{"formula": "CdBr2", "case": "sheet, -1% uniaxial strain in its plane, at right angles to a shortest lattice vector", "xc": "BLYP", "ΔE vs. the undeformed cell [meV per atom]": 0.468, "uniaxial membrane stress (negative in compression) [N/m]": -0.199}
{"formula": "C10H10Fe", "sg": "P21/c", "case": "at 2 GPa", "xc": "HSE06+D3(BJ)", "V/N [A^3/atom]": 7.9}